Calculated properties

Compound  Space group  Case  Functional  Remark  Result
amorphous oxide with a metal composition of In:Ga:Zn = 5:1:6  -  Zn atom (bonded to 4 O at 1.90 to 2.01 Å) (the lower in coupling of 2 such), defect-free, melt-quenched sample 4  LAK on r²SCAN geometries  such values missed their lab check; a learned potential made the glass; the sign means little, as η is near 1  QCC C_Q for Zn-67 21.3 MHz
HfI₄ on H-terminated Si₀.₅Ge₀.₅(100)-(2×1), with one H per dimer atom  -  molecular adsorbate, areal density 0.82 nm⁻²  rev-vdW-DF2//r²SCAN+rVV10  not checked against measurements; one random arrangement of the alloy  adsorption energy, negative when adsorption is favourable -0.49 eV
bare (100) face of TiN vs. amorphous SiO₂ with 4.1 OH per nm²  -  initial uptake of (2,4-dimethylpentadienyl)(ethylcyclopentadienyl)ruthenium after the inhibitor acetylacetone (enol) (100 Pa; a full layer wherever it stays), at 10 Pa precursor  transition-state theory on r²SCAN+rVV10 (no better than guessing on published processes)  this method missed its lab check on sticking probabilities; first steps on ideal surfaces, not a film's selectivity; one patch of a glass that a learned potential made; the limits are for a further step that takes 1 s or no time; the slab has a lower form; this approach missed its lab check on selectivity; uptake on SiO2 is rough; uptake on TiN(100) is rough  lower bound on log10 of the TiN(100):SiO₂ uptake-rate ratio at 150 °C -62.0; upper bound on log10(r_TiN(100)/r_SiO₂) at 150 °C -54.2
NiCp2 adsorbed on Si(100)-(2×1), with one Cl on each dimer atom  -  molecular adsorbate, areal density 0.85 nm⁻²  r²SCAN+rVV10  the gap nearly closes, so it's sensitive to the cell and method  shortest nonbonded distance from H of the adsorbed species to Cl of the substrate surface 2.92 Å; largest-magnitude change in Ni-C bond length on adsorption (signed) -0.020 Å
pair of neutral Sb and Bi atoms in vacuum  -  lowest electronic state found, head-on collision, vs. center-of-mass energy  scalar-relativistic CCSD(T)  not checked against measurements  minimum internuclear distance at a collision energy of 300 eV 1.052 Å
otherwise H-covered Ge(001) with a (2×1) reconstruction  -  reaction Ga(CH3)2* + H* → GaCH3* + CH4(g) (elimination from an adsorbed fragment; the group's CH3 leaves with the other site's H) at neighbouring atoms of two dimers in one row (Ge-Ga(CH3)2 and Ge-H), surface supercell of 2.56 nm²  r²SCAN+rVV10  not checked against measurements  activation energy E_a 1.58 eV; E_b,rev referenced to the adsorbed products 1.46 eV
Si₂N₂O in the amorphous state  -  reaction Si-O + HF → Si-F + H-O of one molecule with one Si-O bond, a single typical 1.64 Å bond between the attacked Si (bound to 1 O, 3 N) and the leaving O (bound to 2 Si, bond angle 122°)  PBE0-D3(BJ) on r²SCAN+rVV10 geometries  the same calculation in r2SCAN+rVV10 missed its lab check on reaction energies; a learned potential made the glass; other bonds change too; the attacked bond doesn't fully break  energy change on reaction, starting from the free gas and the gas-free glass (negative when favoured) 1.28 eV
HfO₂ in the tetragonal P42/nmc phase  -  fully relaxed cell  r²SCAN+rVV10  this method missed its lab check; functionals disagree widely  ⟨ε^S⟩, static relative permittivity 79.6; ε_min^S (static, smallest principal value) 16.8; intermediate principal component of the static permittivity tensor (clamped) 109.0; highest principal static k value at fixed strain 113.0
Ge:C (Fd-3m, [C] = 3.4×10²⁰ cm⁻³, 0.781% of Ge sites)  -  periodic dopants in charge state q = 0, undoped lattice parameters from r2SCAN, w/o SOC, CB edge taken as E_c(L)  r2SCAN meta-GGA  not checked against measurements  energy of the zone-centre electron valley measured from the conduction-band edge, without doping -0.061 eV; change from undoped to doped in the band-edge-referenced energy of the conduction valley at k = 0 -0.082 eV; Δ-valley energy at 0.81 Γ–X relative to the CBM (undoped) 0.346 eV; energy shift upon doping of the conduction valley at 0.81 of the Γ–X distance, measured from the band edge 0.024 eV
gas-phase Ir(SiH₃)(CO)₃⁺ production via e⁻ + Ir(SiH₃)(CO)₄ → Ir(SiH₃)(CO)₃⁺ + CO + 2e⁻  -  -  ωB97M-V//ωB97X-D3(BJ)  not checked against measurements; far from the other functionals  0 K thermochemical threshold energy 9.34 eV
alpha-Al₂O₃  -  nitrogen–nitrogen defect pair (N(O)–N(O)), ground-state configuration in each charge state  DD-r²SCAN  not checked against measurements  defect relaxation volume for q = 0 3.8 Å3; slope of the defect formation energy versus biaxial strain in the (001) plane (tensile positive) for charge state 0 -183 meV/%; strain derivative of the defect formation energy for uniaxial stress along [100] (tensile strain positive), charge state 0, minimum over defect orientations -94 meV/%; highest slope of formation energy vs. tensile strain among defect orientations, uniaxial stress along [100], charge 0 -25 meV/%
pair of neutral Ar and Cs atoms in vacuum  -  lowest potential curve found, separated-atom asymptote set to zero  scalar-relativistic CCSD(T)  not checked against measurements  V(r = 0.9 Å) 276.6 eV; V(r = 1 Å) 194.2 eV; V(r = 1.1 Å) 137.4 eV; V(r = 1.2 Å) 97.12 eV; V(r = 1.3 Å) 69.31 eV; V(r = 1.4 Å) 50.67 eV
O-precovered Ru(0001) (0.25 ML, hcp sites, 2×2)  -  F atom (in C4F5; bonded to C; F-C 1.39 Å; one of 3 alike) of reacted hexafluorobutadiene (split into F (on Ru) and C4F5 (on O and Ru)), areal coverage of 0.99 per square nanometer  r²SCAN+rVV10  other products may be lower  vertical distance above the highest heavy atom of the adsorbate-free surface 1.4 Å
low-density amorphous InGaZnO₄ (4.75 g/cm³)  -  Zn atom (bonded to 3 O and 1 H; to 4 O without the defect; 1.68 Å from the defect) at interstitial H (charge -1; as H on metal; nearest metals Zn at 1.6 Å, Zn at 1.7 Å, Ga at 3.7 Å, In at 3.8 Å and Zn at 3.9 Å)  LAK on r²SCAN geometries  such values missed their lab check; a learned potential made the glass; usually not the lowest form at this charge; includes a lasting rearrangement of the glass  QCC C_Q for Zn-67 12.9 MHz
pair of neutral Nb and Lu atoms in vacuum  -  lowest state found, E_int/V_nn, with V_nn the nuclear repulsion energy  scalar-relativistic r²SCAN  not checked against measurements  screening function Φ(R = 0.8 Å) 0.0110; screening function Φ(R = 0.9 Å) 0.00745; screening function Φ(R = 1 Å) 0.00501; screening function Φ(R = 1.1 Å) 0.00338; screening function Φ(R = 1.2 Å) 0.00230; screening function Φ(R = 1.3 Å) 0.00156
AP-stacked bilayer PtSe₂ along the sliding path from AbC AcB to AbC BaC  -  vertical pressure P_z = 4 GPa, site labels in bottom-up order, uppercase anions  DFT-LDA  not checked against measurements  monolayer 2D elastic constant C11 75.3 N/m; monolayer 2D elastic constant C12 20.8 N/m
Ir in place of one Mo atom 4.4 Å below the Mo(110) surface  -  -  rev-vdW-DF2  -  Ir height above the topmost atoms of the clean surface -4.38 Å; Ir offset from the lattice site 0.01 Å; distance between Ir and the closest Mo atom 2.76 Å; Bader charge on Ir -1.21 e; largest host-lattice atomic displacement u_max 0.05 Å
AlN(10-10), with one NH2 on each top Al and one H on each top N  -  reaction NH2* + H2S → SH* + NH3 (surface group's replacement), 0.93 nm² cell  r²SCAN+rVV10  -  zero-point correction to the activation barrier (from an intermediate) 0.03 eV; ΔZPE (separated reactants → transition state) 0.16 eV; ΔZPE of adsorption prior to reaction 0.05 eV; change in zero-point energy from isolated reactants to isolated products 0.07 eV
reactant complex of the gas-phase reaction Al(CH3CH(CH3)O)(CH3)2 + cyclo[NHSiH2NHSiH2] → Al(cyclo[NSiH2NHSiH2])(CH3)2 + CH3CH(CH3)OH  -  singlet; second reactant: a molecular model of a silazane ring of two Si; surface modeled: silicon nitride  ωB97M-V//ωB97X-D3(BJ)  not checked against measurements; a structure keeps a stray imaginary mode  ΔH(298 K) relative to separated reactants -93.4 kJ mol⁻¹
the Σ35 (513)[11-2] symmetric tilt grain boundary in rock-salt TaC  -  -  r2SCAN meta-GGA  not checked against measurements  grain boundary energy 2.34 J/m2; interfacial excess volume per unit area 0.24 Å
amorphous In-Ga-Zn oxide (In:Ga:Zn = 2:1:2)  -  O atom (of those within 4 Å) whose 1s level changes most at an O vacancy (charge 0)  r²SCAN with half a core hole  such values missed their lab check; a learned potential made the glass; some sites may ionize in a larger cell  mean shift of the O K-edge absorption onset relative to the same atom in the defect-free structure (16 sites) -0.37 eV; lowest value over 16 sites of the oxygen K-edge X-ray absorption onset shift, referenced to the same atom without the defect -1.46 eV; defect-induced shift of the O K-edge XAS onset for the same atom (highest of 16 sites) 0.42 eV; 1σ(ΔE_onset) for O K-edge absorption over 16 sites 0.43 eV; site-averaged O K-edge onset shift ΔE_onset for O bonded to 2 Ga and 1 Zn (4 sites, relative to the same atom in the defect-free cell) -0.35 eV; site-averaged O K-edge onset shift ΔE_onset for O bonded to 2 In and 2 Zn (4 sites, relative to the same atom in the defect-free cell) -0.10 eV
non-crystalline SiO₂ with 4.1 surface OH groups per square nanometer  -  reaction O-H* + HfCp2Cl2 → O-Hf(C5H5)2Cl* + HCl (HfCp2Cl2 = dichlorobis(cyclopentadienyl)hafnium) at a full inhibitor layer of (dimethylamino)trimethylsilane (bound by SiMe3(NMe2) + H* → SiC3H9* + C2H7N; 2.8 per nm²), supercell area of 1.45 nm²  HSE06-D3(BJ)//r²SCAN+rVV10  not checked against measurements; a higher saddle may lie on the way; one patch of a glass that a learned potential made; the slab has a lower form  E_TS − E(separated reactants) 2.55 eV; barrier height measured from the adsorbed state 3.28 eV; transition-state destabilization by the inhibitor (positive if raised), inhibited minus uninhibited surface at their respective best sites 3.02 eV
Si-Ge bond breaking by H2O in the water-solvated Si(GeH₃)₃-GeH₃ cluster model of SiGe  -  direct mechanism in pure water, no adduct, 3 extra explicit H2O  r²SCAN-D4/SMD//B3LYP-D4  this method missed its lab check; the change with temperature is unreliable; rough, as its top isn't a saddle; ωB97M-V's barriers for Ge and SiGe are far above those from measured etch rates  log10(k_Eyring/s⁻¹) per bond at 80 °C in pure water -9.1; log10(k_Eyring/s⁻¹) per bond at 160 °C in pure water -6.3
cubic diamond (C)  -  boron-vacancy complex (B(C)–V(C)), ground-state configuration in each charge state  r2SCAN meta-GGA  -  trap level E_t − E_v (+/0) 0.44 eV; pressure dependence of the (+1/0) level above E_V, d(E_T − E_V)/dP 0 meV/GPa; pressure coefficient of the depth of the (+1/0) charge transition level below the conduction band edge 6 meV/GPa
gas-phase dissociative electron attachment e⁻ + Hacac → CH3C(CH)OH⁻ + CH3CO  -  parent molecule: acetylacetone (enol)  B2GP-PLYP-D3(BJ)//ωB97X-D3(BJ)  not checked against measurements  0 K thermochemical threshold energy 3.56 eV
gas-phase abstraction Ni(acac)2 + Cl → Ni(CH3C(O)CHC(CH2)O)(acac) + HCl  -  acac: acetylacetonate  r²SCAN-D4//ωB97X-D3(BJ)  the same calculation in ωB97M-V missed its lab check on activation energies; a ground state's spin is unsure  activation enthalpy ΔH‡ at 298 K (quartet pathway, relative to isolated reactants) -56.2 kJ mol⁻¹
gas-phase oxidative addition of HI to Ru(C₆H₆) to form RuH(C₆H₆)I  -  -  ωB97X-V  -  Ru partial charge in the first reactant (Hirshfeld scheme) 0.20 e
cubic Al  Fm3̄m  (5 1̄ 1) surface plane, vicinal to (100), no surface reconstruction  LDA on rescaled PBEsol geometries  not checked against measurements  surface energy σ 1.15 J/m2
loss of Br⁺ from gas-phase SiH₃Br⁺ leaving neutral SiH₃  -  -  ωB97M-V//ωB97X-D3(BJ)  not checked against measurements  energy of dissociation at 0 K 5.15 eV
gas-phase reaction Hf(NCO)4 → Hf(NCO)3 + NCO  -  -  a collision-limit estimate on ωB97M-V//PBE0-D3(BJ)  not checked against measurements  log₁₀ of the upper-bound high-pressure-limit rate coefficient in s⁻¹ at 200 °C -38.5; log₁₀ of the upper-bound high-pressure-limit rate coefficient in s⁻¹ at 300 °C -28.4; log₁₀ of the upper-bound high-pressure-limit rate coefficient in s⁻¹ at 400 °C -21.3
a-Si₃N₄ with 4.3 NH₂/nm² and 4.3 NH/nm²  -  reaction N-H* + MoF6 → N-MoF5* + HF at a full inhibitor layer of acetic acid (bound by AcOH + NH2* → C2H3O2* + NH3; 4.3 per nm²), less one molecule per cell,, supercell area of 1.16 nm²  r²SCAN+rVV10  one patch of a glass that a learned potential made; the slab has a lower form  Bader charge of the reacting H atom at the transition state 0.62 e; Bader charge of the reacting Mo atom at the transition state 3.06 e; Bader charge of the reacting F atom at the transition state -0.70 e
bixbyite In₂O₃  -  sodium substitutional on indium, charge -1, spin 1/2, on the In site with 6 O at a mean 2.18 Å, about C1 symmetry, nucleus: In with 6 O at 2.08 to 2.40 Å, 2.4 Å from the atom with the most spin  PBEsol on HSE06 geometries  this charge is never the stable one  indium-115 quadrupole coupling constant eQV_zz/h 108 MHz; spin density integrated over the atom's Voronoi cell -0.002 electrons